Within r2SCAN ΔSCF on r2SCAN+rVV10 geometries, a surface O atom (bonded to H and Si, and to Zr of the adsorbate; 0.1 Å above the adsorbate-free surface's top heavy atom) beside intact adsorbed Zr(OEt)4 on α-cristobalite SiO₂(101) slab with single (Q3) silanols at a coverage of 4.9 nm⁻² (surface coverage 0.61 nm⁻²) (remark: its lab check passed, but had no case like this) is found to have a core-level O 1s binding energy (from the vacuum level of the adsorbate-free surface, calibrated to one measured line) of 538.67 eV, a core-level O 1s binding-energy shift (relative to the substrate's own line) of 0.70 eV, an initial-state part of the O 1s shift (relative to the substrate's own line) of 0.63 eV and a final-state (screening) part of the O 1s shift (relative to the substrate's own line) of 0.07 eV.
Substitutional B on the Ga site at the As-core 30° Shockley partial in gallium(III) arsenide in F4̄3m, cubic (Burgers vector 1/6⟨112⟩, line along ⟨110⟩, glide plane (111), core structure: glide set, with its core atoms paired along the line, one defect per 16.0 Å of line) was studied in r2SCAN (remark: this method missed its lab check in Si), where its binding energy to the dislocation (positive if they attract, charge 0) equals 0.31 eV.
nickel replacing one titanium atom 0.6 Å below the C54 TiSi₂(131) surface terminated by silicon and titanium (indexed with a < b < c) was studied in BEEF-vdW on rescaled rev-vdW-DF2 geometries (remark: the same calculation in rev-vdW-DF2 missed its lab check on pure metals), where its substitution energy (Ni taken from ferromagnetic solid Ni, Ti returned to solid Ti) equals 0.82 eV and its segregation energy (from the like site 4.6 Å deep, negative if this site is favored) equals -0.87 eV.
Within RPBE//r2SCAN+rVV10, the etch step COF2(g) → COF (on 1 Ni and 1 O) + F (on 2 Ni), with the surface's Ni-O parted (COF2 breaking its C-F bond) on bare NiO(100) surface (in-plane supercell area: 1.38 nm2) (remark: not checked against measurements; no Hubbard U) is found to have a reaction energy (from the separated reactants to the product) of -0.08 eV.